Simulation summary

When Li4Ho3ScTe8 in P-3m1, #164 is calculated with r²SCAN+rVV10, the shear modulus is 25 GPa and the Young's modulus is 62 GPa.

When Th11O12Te10 in I4/mmm, #139 is calculated with r²SCAN+rVV10, the shear modulus is 50 GPa and the Young's modulus is 123 GPa.

When CsGaTe2 in C2/c, #15 is calculated with DFT-r2SCAN, the shear modulus is 9 GPa and the Young's modulus is 23 GPa.

When MgPtO2(OH)2 in C2/m is calculated with DFT-r2SCAN, the shear modulus is 43 GPa and the Young's modulus is 115 GPa.

We ran DFT-r2SCAN on Cs2Na2SnSi11As10P2 in Pm, #6 and found that its shear modulus is 18 GPa and its Young's modulus is 44 GPa.

When YFe11B in P4/nmm is calculated with DFT-r2SCAN, the shear modulus is 51 GPa and the Young's modulus is 137 GPa.

When TiWO5 in C2/m, #12 is calculated with DFT-r2SCAN, the shear modulus is 59 GPa and the Young's modulus is 157 GPa.

We ran r²SCAN+rVV10 on Ba2BeS2F2 in Ibam, #72 and found that its shear modulus is 26 GPa and its Young's modulus is 65 GPa.